We ran rev-vdW-DF2 on VHfSe2S2 in P3m1 and found that its formation enthalpy is -1.14 eV atom⁻¹.

When rock-salt TiN in Fm-3m is calculated with LDA, the formation enthalpy is -2.14 eV atom⁻¹. Experimentally, it has a formation enthalpy of -338 kJ/mol (cubic, 298 K).

When tetragonal HfZrSi₂O₈ in I4̄m2 is calculated with r2SCAN (remark: doubtful: it includes the strain energy of another functional's geometry), the formation enthalpy is -3.50 eV atom⁻¹.

When hexagonal MoFeB in P6̄2m is calculated with MACE-MPA-0 (machine-learned potential), the formation enthalpy is -0.34 eV atom⁻¹.

When Ba2ZrTiO6 in P4/mmm (started as P4mm) is calculated with PBEsol, the formation enthalpy is -3.29 eV atom⁻¹.

We ran PBEsol on monoclinic Ga₄PAs₂Sb in Pm and found that its formation enthalpy is -0.23 eV atom⁻¹.

When Ta3NbO10 in Pm is calculated with LDA, the formation enthalpy is -2.97 eV atom⁻¹.

When YAl2Si2 in P-3m1 is calculated with r2SCAN (remark: doubtful: it includes the strain energy of another functional's geometry), the formation enthalpy is -0.42 eV atom⁻¹.

When Cr2MoN3 in P-62c is calculated with PBE, the formation enthalpy is -0.44 eV atom⁻¹.

When hexagonal Mg₁₄AlBi in P6̄m2 is calculated with PET-MAD-S 1.6 (machine-learned potential), the formation enthalpy is -0.01 eV atom⁻¹.

When hexagonal TiGe in P6₃/mmc is calculated with PBEsol, the formation enthalpy is -0.45 eV atom⁻¹.

When orthorhombic HfNbSi₄ in F222 is calculated with PBEsol (remark: doubtful: it includes the strain energy of another functional's geometry), the formation enthalpy is -0.62 eV atom⁻¹.

When hexagonal WO₃ in P6/mmm is calculated with PBE (remark: doubtful: it includes the strain energy of another functional's geometry), the formation enthalpy is -2.20 eV atom⁻¹. In experiments on WO3 (monoclinic, P21/c), the formation enthalpy is -842.7 kJ/mol (298 K).

When monoclinic NaTlSb₂Te₄ in C2/m is calculated with PBE+D3, the formation enthalpy is -0.38 eV atom⁻¹.

When cubic NaLi₃S₂ in Fd3̄m is calculated with MACE-MPA-0 (machine-learned potential), the formation enthalpy is -1.16 eV atom⁻¹.

We ran PBE on hexagonal NbWSi in P6̄2m and found that its formation enthalpy is -0.44 eV atom⁻¹.

When rhombohedral RuCoSi₄ in R3̄m is calculated with LAK (remark: doubtful: it includes the strain energy of another functional's geometry), the formation enthalpy is -0.17 eV atom⁻¹.

When tetragonal ScTaO₄ in P4̄m2 is calculated with MACE-MPA-0+D3(BJ) (machine-learned potential), the formation enthalpy is -3.28 eV atom⁻¹.

When CaHgFe4O8 in R3m is calculated with PBE, the formation enthalpy is -1.29 eV atom⁻¹.

We ran PBEsol on rhombohedral HgNiO₂ in R3̄m and found that its formation enthalpy is -0.64 eV atom⁻¹.

We ran PET-MAD-S 1.6 (machine-learned potential) on orthorhombic HfNb₂TaSi₄ in Pmm2 and found that its formation enthalpy is -0.34 eV atom⁻¹.

When IrCo3 in R-3m is calculated with r2SCAN (remark: doubtful: it includes the strain energy of another functional's geometry), the formation enthalpy is 0.05 eV atom⁻¹.

When tetragonal HgGaAlTe₄ in I4̄ is calculated with PBEsol, the formation enthalpy is -0.30 eV atom⁻¹.

We ran r2SCAN on trigonal Ag₃IBr₂ in P3̄m1 and found that its formation enthalpy is -0.49 eV atom⁻¹.